First-principles data

| compound | space group | theory | computed energy band gap [eV] |
|---|---|---|---|
| Ti5InGaC3 | R3m | DFT-PBEsol | 0.00 |
| NbKSe2 | Cm, monoclinic | DFT-HSE06 | 1.33 |
| CoBO3 | R-3c | DD-r2SCANH | 3.20 |
| Be2CuBS4 | Pmn21, orthorhombic | DD-RSH-CAM with spin-orbit coupling | 4.14 |